Calculated properties

When monoclinic Al3As4In3P2 [No. 8] (-0.8% biaxial strain parallel to (010)) is calculated with PBEsol, the length of lattice vector a is 13.53 Å, the unit cell dimension b is 4.127 Å, the c-axis length is 11.53 Å, the theoretical density is 4.490 g/cc, the average distance from each atom to its closest neighbor is 2.464 Å and the shortest bond length from As to its first coordination sphere is 2.433 Å. We ran SCAN on hexagonal CrSi [No. 194] and found that its magnetic moment is 1.02 μB/atom. We ran r²SCAN on cubic AlBiCa2O6 [No. 225] (lattice fixed to that of Sr2AlBiO6) and found that its average distance from each atom to its closest neighbor is 2.105 Å and its average distance from the Ca site to its 12 nearest neighbors is 2.813 Å. We ran r2SCAN+rVV10 on antiperovskite AlCLa3 (applied [110]–[001] shear of +2.4%) and found that its N(E) within ~0.2 eV of E_F is 0.613 states/eV per atom, its ΔE vs. the undeformed cell is 1.859 meV per atom and its shear component of the stress tensor is 0.888 GPa. When GeSiN2O [Cm] is calculated with r²SCAN, the average volume per atom is 12.9 Å³/atom. When trigonal C5Si [No. 164] is calculated with GFN1-xTB (tight binding), the arithmetic mean of the Voigt and Reuss shear moduli is 274.7 GPa, the modulus of elasticity (Hill average) is 657.5 GPa, the elastic tensor component C11 is 732.5 GPa, the elastic tensor component C12 is 129.0 GPa, the elastic tensor component C13 is 163.6 GPa and the elastic tensor component C33 is 894.4 GPa. When tetragonal O3PbZr [No. 99] is calculated with LAK, the calculated band-gap energy is 2.74 eV. When orthorhombic GeMgN2 [No. 33] (-2% biaxial strain parallel to (001)) is calculated with r2SCAN+rVV10, the hole effective mass (harmonic mean over directions) is 0.682 m_0.